First-principles data

## 2H-SiC [P63mc, No. 186]
PBE0 results
calculated direct gap Eg,dir: 5.757 eV
experiment: SiC (cubic, F-43m): smallest direct gap 6.0 eV (300 K)